Crystal	Space group	System	Theory	vF (Fermi-surface average) [×10⁵ m/s]
SrAu3In3	Pmmn, No. 59	crystal structure from r²SCAN, cell edges a, b, c in order of increasing length	LAK	8.40